{"compound": "tetragonal AlGaNiCu", "space_group": "P4mm, #99", "method": "DFT (PBEsol)", "density of states within about 0.2 eV of the Fermi level [states/eV per atom]": 0.238, "mean Fermi velocity [10⁵ m/s]": 8.641, "shear modulus (Hill average) [GPa]": 50.94, "Young's modulus (Hill average) [GPa]": 137.2, "elastic constant C11 [GPa]": 181.4, "elastic constant C12 [GPa]": 133.4}